Computed values

The reaction Si-H* + RuCp2 → Si-Ru(C5H5)* + CpH (with further changes of bonds; RuCp2 = bis(cyclopentadienyl)ruthenium) on Si(100)-(2×1) surface with one OH and one H per dimer and all OH groups aligned on one side of the row (A = 1.18 nm² per cell) was studied in r²SCAN+rVV10 (remark: not checked against measurements; other bonds change too), where its ΔE, separated reactants → separated products equals 0.58 eV.
The reaction MoCl5 → MoCl4* + Cl* at a full inhibitor layer of iodoethane (bound by EtI → C2H5* + I*; 1.7 per nm²), less one molecule per cell, on clean TiN(100) (A = 1.78 nm² per cell) was studied in rev-vdW-DF2//r²SCAN+rVV10 (remark: not checked against measurements; its electronic state is in doubt; the inhibitors move aside, over an unknown barrier), where its energy of the adsorbed products relative to the separated reactants equals -5.63 eV.
Within r²SCAN+rVV10, the reaction C6H18NSi2* → CH2* + C5H16NSi2* at a full inhibitor layer of hexamethyldisilazane (bound by SiMe3(NHSiMe3) → Si2C6H18N* + ½ H2; 1.9 per nm²) on clean (0001) surface of ruthenium (A = 1.57 nm² per cell) (remark: this method missed its lab check on layers' densities and losses; the products may lie far above their lowest places) is found to have a heat of reaction at the DFT energy level (ΔE), to adsorbed products of -0.32 eV.
Within optB88-vdW//r²SCAN+rVV10, the reaction O-H* + HfCl4 → O-HfCl3* + HCl at a full inhibitor layer of p-toluidine (bound by toluidine + OH* → C7H8N* + H2O; 4.2 per nm²) on amorphous HfO₂ surface with an OH density of 6.7 nm⁻² (A = 1.19 nm² per cell) (remark: not checked against measurements; one patch of a glass that a learned potential made; other bonds change too) is found to have an energy of the adsorbed products relative to the separated reactants of 0.33 eV and a ΔE, separated reactants → separated products of 0.77 eV.
The reaction SiMe3(NMe2) → SiMe3* + NMe2* (SiMe3(NMe2) = (dimethylamino)trimethylsilane) on bare β-Mo2N(001) (A = 1.44 nm² per cell) was studied in RPBE//r²SCAN+rVV10 (remark: not checked against measurements; its electronic state is in doubt; r2SCAN+rVV10's magnetism here may be an artefact; the path was followed in a higher electronic state; the slab has a lower form), where its energy of the adsorbed products relative to the separated reactants equals 1.00 eV.
Within optB88-vdW//r²SCAN+rVV10, the reaction [C2H5O]* + HfCl4 → Cl* + [C2H5O]HfCl3 at a full inhibitor layer of ethanol (bound by EtOH → C2H5O* + ½ H2; 7.8 per nm²), less one molecule per cell, on bare TaN(100), cubic phase, distorted (A = 1.54 nm² per cell) (remark: not checked against measurements; its electronic state is in doubt; the ideal slab's distortion is peculiar to this cell) is found to have a ΔE, separated reactants → separated products of -0.01 eV.
Within rev-vdW-DF2//r²SCAN+rVV10, the reaction Co(CO)3(NO) → Co(CO)2(NO)* + CO at a full inhibitor layer of (dimethylamino)trimethylsilane (bound by SiMe3(NMe2) + H* → SiC3H9* + C2H7N; 2.8 per nm²), less one molecule per cell, on amorphous SiO₂ surface with an OH density of 4.1 nm⁻² (A = 1.45 nm² per cell) (remark: not checked against measurements; one patch of a glass that a learned potential made; the slab has a lower form) is found to have an energy of the adsorbed products relative to the separated reactants of 0.96 eV and a ΔE, separated reactants → separated products of 1.06 eV.
The reaction Hf(NMe2)4 → Hf(NMe2)3* + NMe2* (Hf(NMe2)4 = tetrakis(dimethylamido)hafnium) at a full inhibitor layer of aniline (bound by aniline → C6H6N* + ½ H2; 2.7 per nm²), less one molecule per cell, on bare W(110) (1.48 nm² cell) was studied in optB88-vdW//r²SCAN+rVV10 (remark: not checked against measurements), where its energy of the adsorbed products relative to the separated reactants equals -0.03 eV.
The reaction Ru(EtCp)* + H2 → RuH* + EtCpH on β-Si3N4(0001) with 6.0 OH and 6.0 NH per nm², carrying the product of O-H* + Ru(EtCp)(dmpd) → O-Ru(EtCp)* + Hdmpd (A = 1.50 nm² per cell) was studied in HSE06-D3(BJ)//r²SCAN+rVV10 (remark: not checked against measurements; a structure isn't fully relaxed; the reference surface relaxed to a lower form; the slab has a lower form), where its ΔE, separated reactants → separated products equals 3.40 eV and its by-product desorption energy equals 3.24 eV.
The reaction SiH3Cl → SiH3* + Cl* (opening one of the surface's Si-Ge bonds) on Cl-terminated Si₀.₅Ge₀.₅(100)-(2×1) (one Cl per dimer atom) (A = 1.22 nm² per cell) was studied in ωB97M-V//r²SCAN+rVV10 (remark: not checked against measurements; one random arrangement of the alloy), where its energy of the adsorbed products relative to the separated reactants equals 0.90 eV.
Within r²SCAN+rVV10, the reaction Hf(NMe2)4 → HfC8H24N4(H2)* (in which the surface's O-H bond parts, with what it took from the surface in brackets; Hf(NMe2)4 = tetrakis(dimethylamido)hafnium) at a full inhibitor layer of butylphosphonic acid (bound by BuPO3H2 + OH* → PC4H10O3* + H2O; 1.4 per nm²) on amorphous WO₃ with an OH density of 4.1 nm⁻², as a model of native W oxide (A = 1.46 nm² per cell) (remark: not checked against measurements; one patch of a glass that a learned potential made) is found to have an energy of the adsorbed products relative to the separated reactants of -3.74 eV.
The reaction O-H* + Ru(PhEt)(Et-chd) → O-Ru(Et-chd)(PhEt·H)* (Ru(PhEt)(Et-chd) = (1-ethyl-1,4-cyclohexadiene)(ethylbenzene)ruthenium) on a-MoO₃ with 4.1 OH/nm² (Mo native oxide model) (A = 1.46 nm² per cell) was studied in r²SCAN+rVV10 (remark: not checked against measurements; one patch of a glass that a learned potential made), where its energy of the adsorbed products relative to the separated reactants equals -1.43 eV.
Within RPBE//r²SCAN+rVV10, the reaction Ru(EtCp)2 → Ru(EtCp)* + EtCp* (Ru(EtCp)2 = bis(ethylcyclopentadienyl)ruthenium) on 0.50 ML O/Mo(110) in the (2×1) phase (3-fold hollow sites) (A = 1.12 nm² per cell) (remark: not checked against measurements) is found to have an energy change from isolated reactants to adsorbed products, surface annealed of 2.35 eV.
The reaction O-H* + Mo(C6H6)2 → O-Mo(C6H6)(C6H6·H)* on wurtzite CoO(0001) with 5.7 bridging OH per nm² (a model of cobalt's native oxide) (1.40 nm² cell) was studied in rev-vdW-DF2//r²SCAN+rVV10 (remark: not checked against measurements; a structure isn't fully relaxed; this method nearly closes the oxide's gap), where its energy change from isolated reactants to adsorbed products, surface annealed equals -0.07 eV.
The reaction MoCl5 → MoCl4* + Cl* at a full inhibitor layer of 1,2-ethanedithiol (bound by ethanedithiol + OH* → C2H5S2* + H2O; 2.7 per nm²) on amorphous Al₂O₃ surface with an OH density of 7.2 nm⁻² (A = 1.11 nm² per cell) was studied in HSE06-D3(BJ)//r²SCAN+rVV10 (remark: not checked against measurements; one patch of a glass that a learned potential made; the slab has a lower form), where its energy of the adsorbed products relative to the separated reactants equals -0.51 eV.
Within r²SCAN+rVV10, the reaction C5H14NSi* → CH2* + C4H12NSi* at a full inhibitor layer of (dimethylamino)trimethylsilane (bound by SiMe3(NMe2) → SiC5H14N* + ½ H2; 2.0 per nm²) on bare Rh(111) (0.99 nm² cell) (remark: this method missed its lab check on layers' densities and losses; r2SCAN+rVV10's magnetism here may be an artefact; the products may lie far above their lowest places) is found to have a heat of reaction at the DFT energy level (ΔE), to adsorbed products of -0.42 eV.
The reaction Hf(NMe2)4 → Hf(NMe2)3* + NMe2* (Hf(NMe2)4 = tetrakis(dimethylamido)hafnium) at a full inhibitor layer of (dimethylamino)trimethylsilane (bound by SiMe3(NMe2) + H* → SiC3H9* + C2H7N; 2.8 per nm²), less one molecule per cell, on hydroxylated (0001) surface of wurtzite ZnO with 5.6 bridging OH groups per nm² (A = 1.44 nm² per cell) was studied in optB88-vdW//r²SCAN+rVV10 (remark: not checked against measurements; a surface atom is drawn up, over an unknown barrier; other bonds change too; the polar slab has an unscreened field), where its energy of the adsorbed products relative to the separated reactants equals -2.00 eV.
The reaction O-H* + Hf(NMe2)4 → O-Hf(NMe2)3* + HNMe2 (with further changes of bonds; Hf(NMe2)4 = tetrakis(dimethylamido)hafnium) on GaN(0001), with OH on three in four of the top Ga atoms and H2O on the rest (1.05 nm² cell) was studied in rev-vdW-DF2//r²SCAN+rVV10 (remark: not checked against measurements; the polar slab has an unscreened field; the slab has a lower form), where its ΔEr for non-interacting reactants going to non-interacting products, with the surface annealed equals -3.81 eV.
The reaction C4H10O3P* + H2O → BuPO3H2 + OH* at a full inhibitor layer of butylphosphonic acid (bound by BuPO3H2 → PC4H10O3* + ½ H2; 4.8 per nm²) on clean (111) surface of platinum (A = 1.67 nm² per cell) was studied in rev-vdW-DF2//r²SCAN+rVV10 (remark: r2SCAN+rVV10 missed its lab check on layers' densities and losses), where its energy of the adsorbed products relative to the separated reactants equals 0.74 eV.
The reaction O-H* + Hf(MeCp)2Me(OMe) → O-Hf(MeCp)2(OMe)* + CH4 (Hf(MeCp)2Me(OMe) = methoxo(methyl)bis(methylcyclopentadienyl)hafnium) on amorphous Si₂N₂O (1.7 NH₂/nm², 3.4 OH/nm², 3.4 NH/nm²) (A = 1.18 nm² per cell) was studied in rev-vdW-DF2//r²SCAN+rVV10 (remark: not checked against measurements; its edge-sharing tetrahedra may be unusually reactive; one patch of a glass that a learned potential made; the slab has a lower form), where its energy of the adsorbed products relative to the separated reactants equals -2.26 eV, its ΔE, separated reactants → separated products equals -2.08 eV, its ΔEr for non-interacting reactants going to non-interacting products, with the surface annealed equals -2.29 eV and its by-product desorption energy equals 0.18 eV.
The reaction MoO2Cl2 → MoO2Cl* + Cl* on hydroxylated hexagonal La₂O₃(0001) (10.0 OH/nm²) (A = 1.20 nm² per cell) was studied in rev-vdW-DF2//r²SCAN+rVV10 (remark: not checked against measurements; other bonds change too; the product is barely a minimum; the slab has a lower form; the surface has many forms, and lower ones may exist), where its energy of the adsorbed products relative to the separated reactants equals -2.71 eV.
The reaction MoCl5 → MoCl4* + Cl* on Co(0001) with 1 ML of H in fcc hollow sites (A = 0.84 nm² per cell) was studied in RPBE//r²SCAN+rVV10 (remark: not checked against measurements; a product has no bond to the surface, and might desorb), where its energy of the adsorbed products relative to the separated reactants equals 0.98 eV.
Within rev-vdW-DF2//r²SCAN+rVV10, the reaction Ru(EtCp)* + H2 → RuH(EtCp)* + H* (with that H on an atom that held the fragment) on Cu2O(100) with 5.6 bridging OH per nm² (a model of copper's native oxide), carrying the product of O-H* + Ru(EtCp)(NC4H4) → O-Ru(EtCp)* + pyrrole (A = 1.43 nm² per cell) (remark: not checked against measurements; the precursor's own reaction is doubtful) is found to have an energy of the adsorbed products relative to the separated reactants of 0.58 eV.
The reaction Ru(tmm)(CO)3 → Ru(tmm)(CO)2* + CO* (Ru(tmm)(CO)3 = tricarbonyl(trimethylenemethane)ruthenium) at a full inhibitor layer of 1,3-diisopropylimidazol-2-ylidene (bound by IiPr → IiPr*; 1.3 per nm²) on bare Cu(111) (1.48 nm² cell) was studied in r²SCAN+rVV10 (remark: not checked against measurements; the inhibitors move aside, over an unknown barrier), where its energy of the adsorbed products relative to the separated reactants equals -0.60 eV.